tetragonal YScCr₂O₈ (I-4m2), (100) facet, 10.4 Å film | PBEsol | density of states N(E) averaged over approximately EF ± 0.2 eV: 0.601 states/eV per atom | DOS spin polarization near EF: 98.75 % | largest atomic spin magnetic moment: 1.076 Bohr magnetons
hexagonal Sc₃Rh₂In₃ (P-62m), (10-10) facet, 6.4 Å film | r²SCAN+SOC | density of states N(E) averaged over approximately EF ± 0.2 eV: 0.818 states/eV per atom
tetragonal PtCu₄ (I4/mmm), (101) facet, 10.8 Å film | BEEF-vdW | density of states N(E) averaged over approximately EF ± 0.2 eV: 0.361 states/eV per atom
Ti2Ga3 (P4/m), (110) surface, 17.6 Å film | BEEF-vdW | density of states N(E) averaged over approximately EF ± 0.2 eV: 0.707 states/eV per atom
tetragonal Hf₃Nb₂C₃N₂ (I4/mmm) | HSE06 | density of states N(E) averaged over approximately EF ± 0.2 eV: 0.269 states/eV per atom
cubic HfNbMn₂ (Fm-3m), (110) facet, 8.7 Å film | HISS | density of states N(E) averaged over approximately EF ± 0.2 eV: 0.608 states/eV per atom | DOS spin polarization near EF: -26.76 % | largest atomic spin magnetic moment: 3.719 Bohr magnetons
LaAu4 (I4/mmm), (001) surface, 4.8 Å film | PBEsol (remark: doubtful) | density of states N(E) averaged over approximately EF ± 0.2 eV: 0.520 states/eV per atom
tetragonal MgFe₄Sn₆ (I-42m), (001) facet, 9.5 Å film | r2SCAN | density of states N(E) averaged over approximately EF ± 0.2 eV: 0.513 states/eV per atom | largest atomic spin magnetic moment: 2.748 Bohr magnetons